DFT results

* Cu3Ag2 (#166), (0001) surface, thickness t = 10.7 Å: PBEsol work function Φ 4.61 eV
* AgPd3Hf2 (#99), (110) surface, thickness t = 9.7 Å: r²SCAN mean density of states in a window of roughly ±0.2 eV centred on EF 0.579 states/eV per atom
* Fe2Pt2PdNi3 (P4mm), Zn substituting for Ni (next to 4 Fe, 6 Ni and 2 Pd), 1 in 12: r²SCAN mean density of states in a window of roughly ±0.4 eV centred on EF 0.659 states/eV per atom, degree of spin polarisation around EF -53.21 %, M_tot per cell 38.71 μB, highest spin moment of any atom 3.457 μB
* CoFe7 (#225): MEAM (force field) volume 11.7 Å³/atom
* Sn5GeSi4 (Cm), P substituting for Si (next to 4 Sn), 1 in 12: r²SCAN cell parameter a 7.378 Å, b-axis lattice constant 21.28 Å, lattice parameter c 4.281 Å, average of the 4 shortest interatomic distances from the doping site 2.633 Å, volumetric strain based on volume per atom 0.699 %
* SnGa2AuSr (#44), (100) surface, thickness t = 4.4 Å: LDA (remark: doubtful) mean density of states in a window of roughly ±0.2 eV centred on EF 0.473 states/eV per atom
* Au4Sc (#12): r²SCAN cell parameter a 9.349 Å, b-axis lattice constant 4.053 Å, lattice parameter c 6.610 Å
* InAg2BaSe4 (#121): HSE06 (remark: doubtful: the average over energy may be far from the value at the Fermi level itself, and can even change the other way) mean density of states in a window of roughly ±0.4 eV centred on EF 0.244 states/eV per atom
* NiMn3 (#139): LDA (remark: doubtful) net magnetic moment μ 0.22 μB per atom
* W2SrO6 (#12), (010) surface, thickness t = 4.4 Å: HSE06 nearest-neighbor distance averaged over all atoms 1.877 Å, z_max − z_min of the slab's atomic positions 3.841 Å, smallest interatomic separation 1.759 Å
* Al6As5Sb (#6), neutral V_{As} center (site 2 of 5), cell size N_atoms = 24: HSE06 (remark: doubtful: a missing or small moment may come from starting with too little spin, or none) calculated gap between the highest occupied and lowest unoccupied levels 0.000 eV, M_tot per cell 0.000 μB, highest spin moment of any atom 0.000 μB
* Co9Ir5 (#156): PBEsol+DMFT largest persistent d-electron local moment in the paramagnet 0.869 μB, maximum short-time (τ = 0) d-shell moment 1.651 μB